First-principles data

Calculations on SrSbF (P21/m, no. 11) with vdW-DF-cx yield a formation energy from the elements of -2.31 eV per atom. Calculations on CuAmO2 (R-3m, no. 166) with r2SCAN+U yield a formation energy from the elements of -2.26 eV per atom. With r2SCAN+rVV10, we obtain for Ca2TiNbO6 (R-3, no. 148) a formation energy from the elements of -3.31 eV per atom. With vdW-DF-cx, we obtain for GeSeS (P21/c) a formation energy from the elements of -0.26 eV per atom. With r²SCAN, we obtain for TbZnSn (P63/mmc, no. 194) a formation energy from the elements of -0.70 eV per atom. With r²SCAN, we obtain for Rb4Zn6Ga4SiBi12 (I-43m, no. 217) a formation energy from the elements of -0.18 eV per atom. With r2SCAN+rVV10, we obtain for ordered MgIn2Se1.5S2.5 (P3m1, no. 156) a formation energy from the elements of -0.95 eV per atom. With r²SCAN, we obtain for Rb4K2O (I4/mmm, no. 139) a formation energy from the elements of -0.45 eV per atom. Calculations on Al6SiTe3O20 (Cmmm, no. 65) with r²SCAN yield a formation energy from the elements of -2.40 eV per atom. Calculations on platinum diiodide (R-3, no. 148) with r²SCAN yield a formation energy from the elements of -0.17 eV per atom. In experiments on PtI2 (phase not stated), the formation enthalpy is -17.15 kJ/mol (298 K). With r²SCAN, we obtain for beryllium silicon nitride (Pmc21, no. 26) a formation energy from the elements of -1.40 eV per atom. With r2SCAN+rVV10, we obtain for Ag2Pb2Te2Se (R-3m, no. 166) a formation energy from the elements of -0.34 eV per atom. Calculations on Sc2Ti3Sn3 (P63/mcm) with r²SCAN yield a formation energy from the elements of -0.41 eV per atom. With r²SCAN, we obtain for K3BaHf2W2O12 (P-4m2, no. 115) a formation energy from the elements of -2.88 eV per atom. With r²SCAN, we obtain for scandium aluminate (P-6m2, no. 187) a formation energy from the elements of -3.53 eV per atom. With r²SCAN, we obtain for Be4SiAs2Se3 (I-4m2, no. 119) a formation energy from the elements of -0.67 eV per atom. With r²SCAN, we obtain for Ra2Pd2Au (Cmcm, no. 63) a formation energy from the elements of -0.57 eV per atom. With r²SCAN, we obtain for K3Ge (P1, no. 1) a formation energy from the elements of -0.10 eV per atom. With r²SCAN, we obtain for AlTaO4 (I41/a) a formation energy from the elements of -3.16 eV per atom. Calculations on ordered Rb2Te1.5S1.5 (P1, no. 1) with r2SCAN+rVV10 yield a formation energy from the elements of -0.95 eV per atom. Calculations on Nb2CoB2 (Immm, no. 71) with r²SCAN yield a formation energy from the elements of -0.64 eV per atom. With vdW-DF3-opt2, we obtain for Y2AsBr2 (R-3m, no. 166) a formation energy from the elements of -1.69 eV per atom. Calculations on LiBeP (R3m) with r²SCAN yield a formation energy from the elements of -0.59 eV per atom. Calculations on NaSc2B2O2 (R-3m, no. 166) with r²SCAN yield a formation energy from the elements of -2.08 eV per atom.